First-principles data

Within DFT (PBEsol), hcp strontium (remark: without LO-TO splitting) is found to have a highest phonon wavenumber at q = 0 (without LO–TO splitting) of 96 cm^-1.